Calculated properties

Within MACE-MPA-0 (machine-learned potential), a neutral Sc vacancy in LiScO2 (I41/amd) (32-atom cell, from the pure elements) is found to have a defect formation energy of 12.94 eV.